Simulation summary

r²SCAN predicts that an In atom (bonded to 5 O; 2.62 Å from the defect) at an O vacancy holding two H (charge 0; as two H on metals; the missing O was bonded to 3 In and 1 Zn; nearest metals In at 1.8 Å, Zn at 2.0 Å, In at 2.2 Å, In at 2.6 Å and Ga at 3.5 Å) in amorphous InGaZnO4 (remark: not checked against measurements; a learned potential made the glass; includes a lasting rearrangement of the glass; with the core hole its sign may differ) has an initial-state In 1s core-level shift (CLS) from the mean In binding energy in the defect-free film of 0.32 eV and an initial-state chemical shift of the In 1s XPS binding energy from the same atom's defect-free value of -0.11 eV.